DFT results

HfMnO6Sr2 in P4/mmm, #123, (001) biaxial strain, ε = -2.4% by RPBE (remark: not the ground state; doubtful) => density of states within about 0.2 eV of the Fermi level 0.094 states/eV per atom, spin polarisation near the Fermi level 77.52 %
rock-salt NbC in Fm-3m by rSCAN => density of states within about 0.2 eV of the Fermi level 0.352 states/eV per atom, mean Fermi velocity 8.475 10⁵ m/s
MnOsTi2 in Fm-3m, #225 by SCAN => density of states within about 0.2 eV of the Fermi level 0.531 states/eV per atom, mean Fermi velocity 4.969 10⁵ m/s, spin polarisation near the Fermi level -55.12 %, largest spin moment on one atom 0.975 μB
Ca2O6RuTa in P4/mmm, #123, lattice parameters set to Sr2RuTaO6 values by PBE => density of states within about 0.2 eV of the Fermi level 0.258 states/eV per atom, spin polarisation near the Fermi level -51.33 %, largest spin moment on one atom 0.779 μB
Al3MnO6 in R3, #146 by r2SCAN => density of states within about 0.2 eV of the Fermi level 0.433 states/eV per atom, spin polarisation near the Fermi level 100 %, largest spin moment on one atom 3.783 μB
Cs2CuF4 in I4/mmm, #139 by optB88-vdW => density of states within about 0.2 eV of the Fermi level 0.551 states/eV per atom, largest spin moment on one atom 0.000 μB
InLiO in P4/mmm, #123, (110) plane strained biaxially by +1.6%, remaining dimensions unchanged by r2SCAN => density of states within about 0.2 eV of the Fermi level 0.124 states/eV per atom
Ti2SeS in Imm2, +0.75% biaxial strain in the (100) plane by GFN1-xTB (tight binding) => density of states within about 0.2 eV of the Fermi level 2.737 states/eV per atom, mean Fermi velocity 0.520 10⁵ m/s, energy relative to the unstrained cell 1.147 meV/atom, mean in-plane stress, positive in tension 1.181 GPa
AlCTi2 MAX phase by PBEsol => density of states within about 0.2 eV of the Fermi level 0.343 states/eV per atom
Ge2Si4W3 in Cm, #8, (100) biaxial strain, ε = +2.25% by LDA (remark: doubtful) => density of states within about 0.2 eV of the Fermi level 0.147 states/eV per atom
ordered W0.5Mo0.5 in Imma, #74, [010] axis strained uniaxially by +2.4% by r2SCAN => density of states within about 0.2 eV of the Fermi level 0.488 states/eV per atom
CdO4Sn3 in P4mm, #99 by rev-vdW-DF2 => density of states within about 0.2 eV of the Fermi level 0.067 states/eV per atom